compound & symmetry & system & theory & remark & result \\
\hline
GeO$_{2}$/Ge(110) & - & model's 2 Ge atoms bonded to three O and one Ge in the Ge in a stack & PBEsol on HSE06 geometries & atoms' shifts narrowly missed their lab check; one small model of the interface & mean initial-state Ge 2p binding-energy shift (relative to the mean line inside the Ge) 0.03 eV; lowest initial-state Ge 2p binding-energy shift (relative to the mean line inside the Ge) -0.04 eV; highest initial-state Ge 2p binding-energy shift (relative to the mean line inside the Ge) 0.10 eV \\
reaction Ir(C2H4)2Cp(g) + 9 (CH3)2NNH2(g) → Ir(s) + 9 CH3NCH2(g) + 9 HCN(g) + 31/2 H2(g) & - & - & CCSD(T) with measured sublimation enthalpies & - & reaction enthalpy at 298 K 9.82 eV \\
Zn_Al at the Σ5 (310)[001] STGB of CsCl-type RuAl & - & one solute atom per 0.84 nm² & RPBE & not checked against measurements & segregation energy from a substitutional site in bulk RuAl (negative if bound) (most stable site) -0.70 eV \\
interstitial H near the interfaces of Hf$_{0.5}$Zr$_{0.5}$O$_{2}$ on an interfacial SiO$_{2}$ layer on Si(001) & - & 4.8 Å into the amorphous Hf0.5Zr0.5O2 from interface 2, the first interface of SiO2 with Hf0.5Zr0.5O2, bonded to 1 O at charge +1, bonded to 1 Hf + 2 Zr at charge -1 & HISS & one site in one model; one charge is only metastable; the H stays a proton, with its electrons on the stack's own atoms; the same calculation in HSE06 missed its lab check & transition level above valence band of Si (0/-1) -0.61 eV \\
cristobalite-like germanium diselenide & No. 122 & Cl-for-Se substitution ($\mathrm{Cl_{Se}}$) & HSE06 hybrid DFT & - & distance from the Cl atom to its nearest neighbour, Ge (charge +1) 2.40 Å; displacement of the Cl atom from the lattice site (charge +1) 0.34 Å; distance from the Cl atom to its nearest neighbour, Ge (charge -1) 2.16 Å; displacement of the Cl atom from the lattice site (charge -1) 0.94 Å \\
clean Ru(0001) surface & - & reaction [C6H17N2Si]* + Ru(dmpd)2 → dmpd* + [C6H17N2Si]Ru(dmpd)* (Ru(dmpd)2 = bis(2,4-dimethylpentadienyl)ruthenium) at a full inhibitor layer of bis(dimethylamino)dimethylsilane (bound by SiMe2(NMe2)2 → SiC6H17N2* + ½ H2; 1.9 per nm²), 1.57 nm² cell & r2SCAN+rVV10 & not checked against measurements; from a constrained structure, not a true saddle & transition-state energy (relative to the separated reactants) 2.96 eV; activation barrier (from the adsorbed state) 3.76 eV \\
bare amorphous InGaZnO4 & - & etch step *InF + HF(g) → *InF-F + H (on 1 O) (HF splitting its H-F bond; once the site has reacted with 1 HF), at a site with one In that starts bonded to O at 1.98, O at 2.07, O at 2.15, O at 2.56 and F at 2.09 Å, 1.16 nm² cell & r2SCAN+rVV10 & one patch of a glass that a learned potential made & length of the new In-F bond in the product 1.96 Å \\
α-quartz silica & - & Ir-for-Si substitution ($\mathrm{Ir_{Si}}$), net spin 2 μB at charge -3 and 1 μB at charge -4 & r2SCAN meta-GGA & the spin is unsure; an unsure charge correction; such values missed their lab check & relaxation energy (charge -3, from the geometry of charge -4) 0.97 eV; Huang Rhys factor (charge -3, from the geometry of charge -4) 23; effective phonon energy (charge -3, along the -3/-4 configuration coordinate) 32 meV; relaxation energy (charge -4, from the geometry of charge -3) 1.02 eV; Huang Rhys factor (charge -4, from the geometry of charge -3) 24; effective phonon energy (charge -4, along the -3/-4 configuration coordinate) 33 meV \\
Cu atom dissolved interstitially in amorphous Si$_{4}$O$_{5}$N$_{2}$ & - & charge +1, mean over cells & r2SCAN meta-GGA & a learned potential made the glass & Bader charge of Cu (at the start of migration) 0.61 e; net spin moment (at the start of migration) 0 μB; distance from Cu to its nearest atom (at the start of migration) 1.88 Å; strain energy of the glass (at the start of migration) 0.70 eV \\
wurtzite ZnO with 16.7% Mg on the cation sublattice & - & (0001) film at +2% biaxial strain, one quasi-random Zn40Mg8O48 cell, lowest unconstrained path found for polarization reversal in 48 formula units & r2SCAN+rVV10 & not checked against measurements & switching barrier 54.2 meV per formula unit \\
amorphous phase of In-Ga-Zn-O with 2:1:2 cation stoichiometry & - & O atom (bonded to 4 In; to 3 In without the defect; 2.78 Å from the defect) at an O vacancy holding one H (charge -1; as H on metal; the missing O was bonded to 3 In and 1 Ga; nearest metals Ga at 1.6 Å, In at 2.2 Å, In at 2.4 Å, In at 2.5 Å and Ga at 3.4 Å) & r2SCAN meta-GGA & such values missed their lab check; a learned potential made the glass; it may ionize in a larger cell; metals trap two of the electrons, and in HSE06 such forms are almost never as stable as charge +1; includes a lasting rearrangement of the glass; the sign means little, as η is near 1 & quadrupole coupling C_Q of ¹⁷O 2.92 MHz; field-gradient asymmetry η 0.94 \\
gas-phase dissociation triazole → C2H2N3 (SMILES C1=NC=N[N]1) + H & - & parent molecule: 1,2,4-triazole & CCSD(T)//ωB97X-D3(BJ) & not checked against measurements & bond dissociation energy at 0 K 4.62 eV \\
the reaction SiH3OH* → SiH2OH* + H* on Si-terminated Mo5Si3(110) & - & - & r2SCAN+rVV10//rev-vdW-DF2 & not checked against measurements & reaction energy (each species adsorbed separately) -0.68 eV \\
gaseous WH2F2⁻ & - & quartet, anion of: difluorodihydridotungsten & ωB97M-V//ωB97X-D3(BJ) & a ground state's spin is unsure & electronic energy of the doublet relative to the quartet 0.09 eV \\
initially bare rutile TiO2(110), after adsorbing 3.5 HCl per nm² & - & 1.15 nm² cell & r2SCAN+rVV10 & a rebuilt layer, which a real surface needn't reach; from a provisional projection; sensitive to the slab's thickness & mean ICOHP of the intact back bonds to Ti before the modification (surface O bonded to 1 H of the added atoms) -6.06 eV; mean ICOHP of the intact back bonds to Ti after the modification (surface O bonded to 1 H of the added atoms) -3.81 eV \\
gas-phase oxidative addition MoHCp(CO)2 + NH3 → MoH2(NH2)Cp(CO)2 & - & - & ωB97X-D3(BJ) & - & Hirshfeld charge on the Mo in the first reactant 0.36 e; N-H distance (reacting bond in the second reactant) 1.01 Å; N-H Mayer bond order (reacting bond in the second reactant) 1.00; Hirshfeld charge on the N in the second reactant -0.33 e \\
gaseous SnOF & - & name: fluorooxotin & PBE0-D3(BJ)//ωB97X-D3(BJ) & not checked against measurements; a ground state's spin is unsure & adiabatic ionization energy 10.15 eV \\
bare Cu(100) & - & ordered monolayer of the thiol C12H26S (R-SH → RS* + ½ H2, R = dodecyl), 3.94 molecules per nm², 1 per cell & rev-vdW-DF2 & this kind of calculation missed its lab check; without the metal adatoms that real thiolates bind; such tilts were far too large & tilt of the tails from the surface normal 47 degrees \\
clean W(110) surface & - & reaction MoOF4 → MoF4* + O* at a full inhibitor layer of acetic acid (bound by AcOH → C2H3O2* + ½ H2; 7.4 per nm²), less one molecule per cell,, 1.48 nm² cell & optB88-vdW//r2SCAN+rVV10 & not checked against measurements; the inhibitors move aside, over an unknown barrier & transition-state energy (relative to the separated reactants) -1.22 eV; activation barrier (from the adsorbed state) 0.02 eV; shift of the transition-state energy by the inhibitor (inhibited less uninhibited surface, each at its best site) 2.41 eV; reaction energy (from the separated reactants to the adsorbed products) -1.59 eV \\
polar orthorhombic (Pca21) HfO2 with Lu on 3.12% of the cation sites and Ta on 3.12% of the cation sites & - & stress-free, one quasi-random Hf30LuTaO64 cell, single domain, axis 1 the long one and 3 along the polarization as counted from fluorite & r2SCAN+rVV10 & - & clamped-ion piezoelectric constant e33 0.62 C/m²; internal-strain part of the piezoelectric constant e33 -2.02 C/m²; clamped-ion elastic constant C33 453 GPa \\
amorphous HfO$_{2}$ surface with an OH density of 6.7 nm⁻² & - & reaction O-H* + HfI4 → O-HfI3* + HI at a full inhibitor layer of butanethiol (bound by BuSH + OH* → C4H9S* + H2O; 3.3 per nm²), 1.19 nm² cell, gas at 10 Pa & transition-state theory on r2SCAN+rVV10 & not checked against measurements; one patch of a glass that a learned potential made; with estimated vibrations & log10 of the prefactor of the reaction from the adsorbed state in s⁻¹ (250 °C) 13.1; log10 of the rate constant of the reaction from the adsorbed state in s⁻¹ (250 °C) -1.1 \\
MgF2(110) & - & reaction MgI* + F* → Mg vacancy + MgFI(g) at a top Mg atom (originally bonded to 5 F), 1.58 nm² cell & r2SCAN+rVV10 & not checked against measurements & desorption energy of the etch product 5.37 eV \\
amorphous phase of In-Ga-Zn-O with 1:1:4 cation stoichiometry & - & Zn atom (bonded to 4 O; 2.79 Å from the defect) at an O vacancy (charge +2; the missing O was bonded to 4 Zn; nearest metals Zn at 2.0 Å, Zn at 2.1 Å, Zn at 2.2 Å, Zn at 2.8 Å and Zn at 3.3 Å) & LAK on r2SCAN geometries & such values missed their lab check; a learned potential made the glass & quadrupole coupling C_Q of ⁶⁷Zn 17.7 MHz \\
gaseous W(C2Me2)(CO)4 & - & name: (2-butyne)tetracarbonyltungsten & binary-encounter-Bethe (BEB) theory on Hartree-Fock orbitals with an ωB97M-V threshold & not checked against measurements; Hartree-Fock's electronic state may differ from DFT's & electron-impact ionization rate coefficient (Maxwellian electrons, kT = 2 eV) 1.1e-15 m³/s; electron-impact ionization rate coefficient (Maxwellian electrons, kT = 3 eV) 6.3e-15 m³/s; electron-impact ionization rate coefficient (Maxwellian electrons, kT = 5 eV) 3.3e-14 m³/s; electron-impact ionization rate coefficient (Maxwellian electrons, kT = 10 eV) 1.6e-13 m³/s \\